[HISS] cassiterite (SnO2), point defect Hg_Sn, net spin 1 μB at charge +1 and 2 μB at charge 0 (remark: such values missed their lab check): vertical emission energy for radiative capture of an electron by the defect in charge state +1 = 1.98 eV, E_opt (vertical), electron photoionization to the conduction band from charge 0 = 4.02 eV, vertical valence-band-to-defect transition energy, initial charge +1 = 2.07 eV
[G0W0@r2SCAN + r2SCAN relaxation energies] Pb2ZrTiO6 (space group R3m), interstitial Ag (remark: a lower state may be missing; less sure for a partly filled d or f shell; a charge may not be stable; the host's gap is unsure; not converged with the cell's size; not checked against measurements): (2+/3+) defect level above the top of the valence band = 0.85 eV, (+/2+) defect level above the top of the valence band = 1.05 eV
[HSE06] oxygen interstitial close to the amorphous Al2O3/amorphous InGa3Zn2O8 interface, 2.4 Å into the amorphous Al2O3 from interface 1, bonded to 3 Al + 1 O at charge 0, bonded to 4 Al at charge -2, Fermi level at the VBM of amorphous InGa3Zn2O8, against O2 molecules (remark: one site in one model; not checked against measurements): formation energy (q = 0) = 0.79 eV, formation energy (q = -1) = 3.43 eV, formation energy (q = -2) = 5.50 eV
[PBEsol] polar orthorhombic ZrO2 (S.G. 29, Pca21), 1.56% O site vacancies, uncompensated, (001) film at +2% biaxial strain, Zr32O63 cell, uniform polarization reversal through the tetragonal structure (remark: not checked against measurements): reaction energy of polarization switching, E_final − E_initial, without dopant rearrangement = 0.1 meV per formula unit, spontaneous polarization Ps (half the switched charge along c) = 48.2 μC/cm²
[PBEsol on HSE06 geometries] zinc-blende GaAs (space group F-43m), Zr on Ga's site, charge 0, spin 1/2, about D2 symmetry, nucleus: Ga with 4 As at 2.45 Å, 8.03 Å from the atom with the most spin, mean of 4 alike: Voronoi spin population of the atom = 0.002 electrons
[PBEsol on HSE06 geometries] o-HfO2 (space group Pca2_1), Ta_Hf-Y_Hf complex, charge -1, spin 1/2, about C1 symmetry, nucleus: Ta with 7 O at 1.95 to 2.29 Å, part of the defect and with the most spin (remark: transition-metal guests' couplings missed their lab check; the electron may be partly the host's own; the orbital term is left out, and may be large; the isotropic part lacks core polarization): A_dip(¹⁸¹Ta) (A∥ = A_iso + 2A_dip) = -69.0 MHz
[harmonic transition-state theory on r2SCAN+rVV10//rev-vdW-DF2] Langmuir-Hinshelwood step hfac* + NH3* → Hhfac* + NH2* on Rh(100), Hhfac: hexafluoroacetylacetone (enol), hfac: hexafluoroacetylacetonate (remark: the same calculation in rev-vdW-DF2 missed its lab check on barriers; a lower minimum lies just before the saddle): 200 °C forward rate constant per site at unit coverages, log10(k/s⁻¹) = 4.4, 300 °C forward rate constant per site at unit coverages, log10(k/s⁻¹) = 5.6, 400 °C forward rate constant per site at unit coverages, log10(k/s⁻¹) = 6.4
[LAK on r2SCAN geometries] amorphous mixed oxide of indium, gallium and zinc in the atomic proportions 3:2:1, Zn atom (bonded to 5 O; 2.54 Å from the defect) at interstitial H (charge +1; as a hydroxyl; nearest metals Ga at 2.4 Å, Zn at 2.5 Å, Ga at 2.8 Å, Zn at 2.9 Å and Ga at 3.1 Å) (remark: such values missed their lab check; a learned potential made the glass): ⁶⁷Zn NMR quadrupolar coupling parameter C_Q = -12.2 MHz
[r2SCAN] amorphous GaZnO_x (Ga/Zn = 1/5), O atom (bonded to 4 Zn; 2.21 Å from the defect) at interstitial H (charge +1; as a hydroxyl; nearest metals Zn at 2.4 Å, Zn at 2.4 Å, Zn at 2.5 Å, Zn at 2.6 Å and Zn at 2.8 Å) (remark: such values missed their lab check; a learned potential made the glass; includes a lasting rearrangement of the glass): ¹⁷O quadrupole coupling C_Q (eQV_zz/h) = 3.17 MHz, quadrupolar asymmetry parameter ηQ = 0.60
[r2SCAN with HSE06 band edges] zinc-blende GaP (space group F-43m), interstitial B (remark: a charge may not be stable; a lower state may be missing): (+/3+) defect level above the top of the valence band = 0.01 eV, (+/3+) defect level below the bottom of the conduction band = 2.25 eV
[r2SCAN] Zn2SnO4 (P4122) with Ce replacing 12.5% of the Zn atoms, i.e. 3.1×10²¹ Ce atoms per cm³, periodic array of neutral dopants, site beside 4 O, at the undoped r2SCAN lattice, no spin-orbit coupling (remark: the same calculation in HSE06 missed its lab check): rigid-band blue shift of the absorption edge of the undoped host at the same electron density = 1.912 eV, optical effective mass for the same electron doping modeled by a rigid Fermi-level shift in the undoped host = 0.591 m_e, ħω_p (unscreened, undoped host in the RBA, equal electron density) = 2.68 eV
[PBEsol on r2SCAN+rVV10 geometries] vacuum-separated HfO2 (111) slab containing 6 cation planes and constructed from the non-centrosymmetric orthorhombic structure (space group Pca2_1), polar axis c, 1×2 cell, with 2 × (OH⁻ added on the positive face and H⁺ added on the negative face), doped with 2 Al for Hf and 1 O vacancy per 90 Å² cell, dopants in the middle layers (remark: not checked against measurements; sensitive to the arrangement of H; its sign can depend on which middle layer the dopants took): dopant-induced shift in the vacuum-level step ΔE_vac (P+ surface minus P− surface) = 0.07 eV
[r2SCAN + transition-state theory with a kT/h prefactor] regular Si-O bond near the a-HfO2/a-SiO2 interface, 1.3 Å into the amorphous SiO2 from interface 1, total charge 0, reaction: among the atoms of Si-O + NH3, a step that breaks Hf-O, Hf-O, Si-O, Si-N and N-H and forms Si-N and O-H (remark: one path at one site in one model; a more direct path may be much lower; may include a change elsewhere in the stack; not checked against measurements): lg(kf/s⁻¹), ZPE-corrected, at 125 °C = -4.3, lg(kf/s⁻¹), ZPE-corrected, at 400 °C = 3.0, base-10 logarithm of the reverse rate constant (s⁻¹) including zero-point energy at 125 °C = 1.2, base-10 logarithm of the reverse rate constant (s⁻¹) including zero-point energy at 400 °C = 6.2
[rev-vdW-DF2] reaction ZrCpCl3* + H* → ZrCpCl2* + HCl* on Al-terminated D023-ZrAl3(110) (remark: this method puts whole depositions too far uphill): reaction energy for separately adsorbed reactants and products = 1.34 eV
[rev-vdW-DF2] SiH4 adsorbed on Si-terminated C54-TiSi2(111) precovered with 10.3 CH3 per nm², 1.36 nm² cell (remark: this method missed its lab check on clean surfaces; the surface itself rearranges; a pose with a barely broken bond is lower; an adsorbed state may be short-lived; the layer has a lower arrangement that the search missed; may include a further rebuilding of the surface): change in E_ads with respect to the pristine surface (positive = less strongly bound) = -0.03 eV
[ωB97X-D3(BJ)] gas-phase protolysis Si(CH3)4 + CH3C(O)OH → Si(CH3)3(OC(CH3)(O)) + CH4: S(TS) − S(separated reactants) at 298 K and 1 bar on the singlet spin surface = -168.2 J/(mol K), ΔZPVE from the separated reactants to the singlet TS = -3.5 kJ/mol
[r2SCAN+rVV10] AlN with 25% cation-site Dy doping in the layered-hexagonal (h-BN-type) phase, layers held planar, stress-free, one quasi-random Al36Dy12N48 cell (remark: not checked against measurements): relative energy (wurtzite phase = 0) = 250.6 meV per formula unit
[r2SCAN with HSE06 band edges] Zn4SeS3 (space group P-43m), point defect Sn_Se, an ordered alloy (remark: an unsure finite-size correction; the host's gap may be too narrow): (+/4+) defect level above the top of the valence band = 0.66 eV, (+/4+) defect level below the bottom of the conduction band = 2.38 eV
[rev-vdW-DF2] hydroxylated monoclinic ZrO2(001), with 7.5 bridging OH per nm², band of the bend of OH bonded to two Zr (mixed with the rock of CH3 bonded to Si; the lower in wavenumber of 2 such; 3 modes per cell) at the reacting site after the step O-H* + SiMe3(NMe2) → O-SiMe3* + HNMe2, 1.1 nm² cell (remark: not checked against measurements; the product may have lower forms; less sure, as it couples to atoms that were held): IIR per cell (E ⊥ surface) = 20 km/mol
[PBEsol on HSE06 geometries] amorphous In3GaZn2O8 capped with amorphous HfO2, Al on In's site with added H (charge +1; 0.6 Å into the amorphous In3GaZn2O8 from the interface; nearest its centre are O at 1.1 Å, Al at 1.3 Å and H at 1.3 Å) in a stack (remark: atoms' shifts narrowly missed their lab check; one small model of the interface): initial-state shift in the 1s binding energy of one oxygen atom caused by the defect centered 2.8 Å away = -0.32 eV, initial-state shift in the 2p binding energy of one zinc atom caused by the defect centered 2.8 Å away = 0.08 eV, initial-state shift in the 1s binding energy of one oxygen atom caused by the defect centered 3.1 Å away = 0.07 eV, initial-state shift in the 4f binding energy of one hafnium atom caused by the defect centered 3.2 Å away = 0.31 eV, initial-state shift in the 1s binding energy of one oxygen atom caused by the defect centered 3.3 Å away = 0.20 eV, initial-state shift in the 1s binding energy of one oxygen atom caused by the defect centered 3.5 Å away = 0.13 eV
[RPBE on r2SCAN geometries] HfB2 (space group P6/mmm), K solute, rich limits set by the pure elements or spontaneous vacancies, ignoring other compounds (remark: the same calculation in r2SCAN missed its lab check; may not be converged with the cell's size; this route is in doubt): Hf-rich equilibrium activation enthalpy of diffusion via V_Hf, with its most stable site as the zero of energy = 10.07 eV, equilibrium Ea for Hf-vacancy-assisted diffusion from the ground-state site, B-rich = 7.13 eV
[DD-PBE0 on HSE06 geometries] wurtzite ZnO, Tc substituting for Zn, charge +2, spin 1/2, about Cs symmetry, nucleus: Zn with 4 O at 1.97 to 2.02 Å, 3.42 Å from the atom with the most spin (remark: the ground state is unsure; the isotropic part lacks core polarization): isotropic part of the zinc-67 hyperfine coupling = 7.46 MHz, Zn-67 anisotropic HFCC A_dip (A∥ = A_iso + 2A_dip) = 0.49 MHz
[optB88-vdW//rev-vdW-DF2] dissociation of SiH2OCH3* into SiHOCH3* and H* on the Si-terminated HfSi(210) surface (lattice parameters b < c < a) (remark: not checked against measurements): reaction energy for separately adsorbed reactants and products = 0.11 eV
[one-shot HSE06 on r2SCAN+rVV10 orbitals and geometries] freestanding rutile-type GeO2 (P42/mnm) nanosheet with (001) faces and a thickness of 10 cation layers, 2×2 cell, with 8 H2O taken up on each face per 78 Å² cell (remark: not checked against measurements; sensitive to the arrangement of H; the k-mesh can miss a band edge): ionisation potential averaged over the two faces = 7.28 eV, E_vac − E_CBM averaged over both faces = 3.18 eV, theoretical VBM–CBM gap (counting any surface states) = 4.1 eV
[ωB97X-D3(BJ)] gas-phase oxidative addition NbCp(CO)3 + SiH2Cl2 → NbH(SiHCl2)Cp(CO)3: Hirshfeld atomic charge on niobium in reactant 1 = 0.40 e, d(Si–H) of the reacting bond in the second reactant = 1.47 Å, Si–H Mayer bond order in the second reactant (reacting bond) = 0.94, Hirshfeld charge on Si in the second reactant = 0.35 e
[PBEsol on HSE06 geometries] MgO (space group Fm-3m), Os on Mg's site, charge +2, spin 1, about D4h symmetry, nucleus: O with 6 Mg at 2.09 to 2.13 Å, 3.62 Å from the atom with the most spin, mean of 8 alike: ¹⁷O hyperfine coupling (Axx + Ayy + Azz)/3 = -0.41 MHz, anisotropic part b of the ¹⁷O hyperfine interaction (A∥ = a_iso + 2b) = -0.23 MHz, ¹⁷O CQ = 0.09 MHz, Voronoi spin population of the atom = 0.002 electrons
[rev-vdW-DF2] AlH3(N(CH3)3) adsorbed on Al/Sc-terminated Al3Sc(111) precovered with 2.5 acac per nm², 2.03 nm² cell, acac: acetylacetonate (remark: it may split as it lands): max. Al-H bond length (adsorbate) = 1.72 Å
[r2SCAN] amorphous InGaO_x (In/Ga = 1/5), O atom (bonded to 2 In and 1 Ga; 3.49 Å from the defect) at interstitial H (charge -1; as a hydroxyl; nearest metals Ga at 2.4 Å, In at 2.6 Å, Ga at 2.7 Å, Ga at 2.9 Å and Ga at 2.9 Å) (remark: such values missed their lab check; a learned potential made the glass; metals trap two of the electrons, and in HSE06 such forms are almost never as stable as charge +1): ¹⁷O quadrupole coupling C_Q (eQV_zz/h) = 3.67 MHz, quadrupolar asymmetry parameter ηQ = 0.88
[r2SCAN+rVV10] bare (111)-oriented platinum surface, Mo atom (bonded to 2 O and 2 Cl, and to 2 Pt of the surface) of intact adsorbed MoO2Cl2, coverage 0.94 per nm² (remark: partly dissociated, with a bond stretched by over 18%): shortest Mo–O bond length = 1.68 Å, longest Mo–O bond length = 1.77 Å, shortest Mo–Cl bond length = 2.37 Å, longest Mo–Cl bond length = 2.73 Å, min. Mo-Pt bond length (to surface) = 2.48 Å, longest Mo–Pt bond length to the surface = 3.00 Å
[HSE06 on r2SCAN geometries] amorphous mixed oxide of indium, gallium and zinc in the atomic proportions 4:2:3, In atom (bonded to 5 O; 3.48 Å from the defect) at an O vacancy (charge +2; the missing O was bonded to 4 In; nearest metals In at 2.3 Å, In at 2.5 Å, In at 2.6 Å, Zn at 3.2 Å and In at 3.4 Å) (remark: such values missed their lab check, which had only other elements; a learned potential made the glass): ¹¹⁵In nuclear quadrupole coupling constant (C_Q) = 97 MHz
[ωB97M-V/C-PCM//B3LYP-D4] In-P bond oxidation in an aqueous medium with H2O2 as the oxidizing agent (InP represented by an In(OH)2(H2O)-PH2 cluster), 6 further explicit waters, etchant at 1 mol/L, multistep oxidation (remark: this method missed its lab check; probably too high, as this functional overestimates saddles with a long O-O bond; includes the metal's uptake of water; the metal may hold too few waters): free energy of the second transition state (formation of the P-O bond with cleavage of the In-P and O-O bonds) with respect to the isolated reactants at 25 °C = 89.3 kJ/mol
[ωB97X-D3(BJ)] the gas-phase ligand exchange ScH2Cl + AlH3 → ScH3 + AlH2Cl: entropy change of the reaction at 298 K and 1 bar = -1.2 J/(mol K), ΣZPE(products) − ΣZPE(reactants) = -2.1 kJ/mol